Calculations on Tl$_3$NdDy$_2$Te$_6$ (C2/m) with r²SCAN+rVV10 yield an average partial charge on thallium by Bader partitioning of 0.50 e, an average partial charge on neodymium by Bader partitioning of 1.75 e, an average partial charge on dysprosium by Bader partitioning of 1.77 e and an average partial charge on tellurium by Bader partitioning of -1.13 e. With DFT-r2SCAN, we obtain for Ca$_2$AgGa$_7$ (P4mm) an average partial charge on calcium by Bader partitioning of 1.41 e, an average partial charge on silver by Bader partitioning of -0.79 e and an average partial charge on gallium by Bader partitioning of -0.29 e. With DFT-r2SCAN, we obtain for La$_2$Rh$_3$Bi$_2$ (I2$_1$3) an average partial charge on lanthanum by Bader partitioning of 1.50 e, an average partial charge on rhodium by Bader partitioning of -0.79 e and an average partial charge on bismuth by Bader partitioning of -0.30 e. With DFT-r2SCAN, we obtain for La$_2$FeGe$_3$ (Fmmm) an average partial charge on lanthanum by Bader partitioning of 1.50 e, an average partial charge on iron by Bader partitioning of -0.23 e and an average partial charge on germanium by Bader partitioning of -0.92 e. Calculations on Ra$_2$PaAmO$_6$ (Fm-3m) with DFT-r2SCAN yield an average partial charge on radium by Bader partitioning of 1.62 e, an average partial charge on protactinium by Bader partitioning of 2.87 e, an average partial charge on americium by Bader partitioning of 2.05 e and an average partial charge on oxygen by Bader partitioning of -1.36 e. With DFT-r2SCAN, we obtain for Rb$_2$CdSiO$_4$ (C222$_1$) an average partial charge on rubidium by Bader partitioning of 0.85 e, an average partial charge on cadmium by Bader partitioning of 1.30 e, an average partial charge on silicon by Bader partitioning of 3.29 e and an average partial charge on oxygen by Bader partitioning of -1.57 e. With DFT-r2SCAN, we obtain for La$_5$InSn$_2$ (I4/mcm) an average partial charge on lanthanum by Bader partitioning of 1.08 e, an average partial charge on indium by Bader partitioning of -1.52 e and an average partial charge on tin by Bader partitioning of -1.93 e. With r²SCAN+rVV10, we obtain for BiSb11 (Cm) an average partial charge on bismuth by Bader partitioning of 0.17 e and an average partial charge on antimony by Bader partitioning of -0.02 e. With r²SCAN+U, we obtain for potassium chromite (KCrO$_2$) (P6$_3$/mmc) an average partial charge on potassium by Bader partitioning of 0.81 e, an average partial charge on chromium by Bader partitioning of 1.82 e and an average partial charge on oxygen by Bader partitioning of -1.32 e. With r²SCAN+rVV10, we obtain for caesium tetrachlorozincate (Cs$_2$ZnCl$_4$) (Pnma) an average partial charge on cesium by Bader partitioning of 0.88 e, an average partial charge on zinc by Bader partitioning of 1.14 e and an average partial charge on chlorine by Bader partitioning of -0.72 e. Calculations on Mn2RhO6 (P-31m) with r²SCAN+U+rVV10 yield an average partial charge on manganese by Bader partitioning of 1.99 e, an average partial charge on rhodium by Bader partitioning of 1.63 e and an average partial charge on oxygen by Bader partitioning of -0.93 e. Calculations on CuFeAlO$_4$ (P4$_1$22) with r²SCAN+U yield an average partial charge on copper by Bader partitioning of 1.24 e, an average partial charge on iron by Bader partitioning of 1.91 e, an average partial charge on aluminum by Bader partitioning of 2.58 e and an average partial charge on oxygen by Bader partitioning of -1.43 e. With r²SCAN+U, we obtain for NaMnVO$_4$ (Pnma) an average partial charge on sodium by Bader partitioning of 0.89 e, an average partial charge on manganese by Bader partitioning of 1.61 e, an average partial charge on vanadium by Bader partitioning of 2.25 e and an average partial charge on oxygen by Bader partitioning of -1.19 e. Calculations on PbTa$_3$S$_6$ (P6$_3$/mcm) with DFT-r2SCAN yield an average partial charge on lead by Bader partitioning of 1.16 e, an average partial charge on tantalum by Bader partitioning of 1.72 e and an average partial charge on sulfur by Bader partitioning of -1.05 e. Calculations on Na$_4$AgTeO$_6$ (C2/c) with DFT-r2SCAN yield an average partial charge on sodium by Bader partitioning of 0.87 e, an average partial charge on silver by Bader partitioning of 0.89 e, an average partial charge on tellurium by Bader partitioning of 3.31 e and an average partial charge on oxygen by Bader partitioning of -1.28 e. Calculations on HoHP$_4$O$_{12}$ (P2$_1$/c) with DFT-r2SCAN yield an average partial charge on holmium by Bader partitioning of 2.37 e, an average partial charge on hydrogen by Bader partitioning of 0.67 e, an average partial charge on phosphorus by Bader partitioning of 3.89 e and an average partial charge on oxygen by Bader partitioning of -1.55 e.